Simulation summary

r²SCAN+rVV10 predicts that Ca1 Ge1 I4 (C2/m, #12) has a m<sub>e</sub>* of 0.38 mₑ.

r²SCAN gives Na<sub>2</sub>CdSnSe<sub>4</sub> (sodium cadmium tin selenide) (I-4, #82) an average high-frequency dielectric constant of 4.807 and an orientationally averaged refractive index in the long-wavelength limit of 2.192.

AM05 gives MgZr3 (Pm-3m) a calculated VBM–CBM gap of 0.00 eV.

mBEEF predicts that Ag2 Pb1 Se1 Te2 (Cmc2<sub>1</sub>, #36) has a density of states within about 0.4 eV of the Fermi energy of 0.479 states/eV per atom.

PET-OMat-S (machine-learned potential) predicts that Ca<sub>2</sub>Cu<sub>3</sub> intermetallic (Immm, #71) has a softest optical mode frequency at q = 0 (negative if unstable) of 87.98 cm-1.

MACE-MPA-0 (machine-learned potential) gives Zr<sub>6</sub>PdSb (zirconium palladium antimonide) (Pm-3, #200) a Voigt–Reuss–Hill shear modulus of 41.00 GPa, a VRH Young's modulus of 108.7 GPa, an elastic stiffness constant C<sub>11</sub> of 177.0 GPa, an elastic stiffness constant C<sub>12</sub> of 67.54 GPa, an elastic stiffness constant C<sub>44</sub> of 33.73 GPa and a Voigt-Reuss-Hill Poisson ratio ν<sub>VRH</sub> of 0.326.

r²SCAN gives K1 La1 Rb1 S4 Y1 (P2/m, #10) a harmonic average of the effective mass of holes over crystal directions of 0.718 mₑ and a Γ-point frequency of the computational cell's topmost phonon branch of 271.4 cm-1.

PBEsol predicts that KAuI2 (C2/m) has a v<sub>t</sub> (polycrystal) of 0.918 km s⁻¹ and a θ<sub>D</sub> from elastic constants of 88.20 K.